First-principles data

| compound | symmetry | system | functional | calculated E_g (direct) [eV] |
|---|---|---|---|---|
| cubic TlO₄Cl | F-43m | biaxial ε_∥ = +0.75%, (110) plane | DFT (PBE) | 4.550 |